DFT-HSE06 gives amorphous Si60Al40 oxynitride with 30% N (remark: a learned potential made the glass) a calculated gap with tail states of 4.66 eV.
r2SCAN with HSE06's shift gives a-Zr0.52Sr0.33La0.15O0.748N0.564 (remark: a learned potential made the glass) a calculated Tauc gap energy E_T of 3.09 eV and a refractive index at 633 nm of 2.311.
r2SCAN with HSE06's shift gives amorphous Hf62La22Y16 oxide (remark: a learned potential made the glass) a calculated Tauc gap energy E_T of 5.49 eV and a refractive index at 633 nm of 2.067.
r2SCAN with HSE06's shift gives amorphous Ga30In10Te60 (remark: a learned potential made the glass; this method failed a lab check: Tauc gap, between like materials) a calculated Tauc gap energy E_T of 0.858 eV.
r2SCAN+rVV10 gives a-Sb23Ge14Te56Se7 (remark: a learned potential made the glass) a density of 5.587 g/cc, a modulus of elasticity in tension of 20.6 GPa, an average number of nearest neighbors per atom of 2.64, a mean bond length of 2.765 Å and a formation energy E_f of -0.00229 eV/atom.
r2SCAN with HSE06's shift gives a-Ge5Te76Se19 (remark: a learned potential made the glass) a refractive index at 1550 nm of 4.528.
a learned potential gives a-Ga11Ge8Te81 a density of 5.461 g/cc, an atomic density (N) of 28.15 atoms/nm³ and an average number of nearest neighbors per atom of 2.629.
DFT-r2SCAN gives a-Si0.71Ca0.29O0.511N0.799 (remark: a learned potential made the glass) a static relative permittivity of 10.1.
r2SCAN with HSE06's shift gives a-As23Ge14S40Te23 (remark: a learned potential made the glass) a refractive index at 1550 nm of 2.807.
DFT-HSE06 predicts that amorphous 36.8Al2O3-49.6SiO2-13.5Ta2O5 (mol%) (remark: a learned potential made the glass) has a calculated gap with tail states of 5.03 eV.
DFT-r2SCAN predicts that a-Si0.68Ca0.32O0.517N0.775 (remark: a learned potential made the glass) has a static relative permittivity of 10.1.
r2SCAN+rVV10 gives a-Si43N42H15 (density 2.571 g/cm³) (remark: a learned potential made the glass) a modulus of elasticity in tension of 171 GPa, a mean bond length of 1.813 Å, a formation energy E_f of -0.738 eV/atom and a pressure (p) of -1.6 GPa.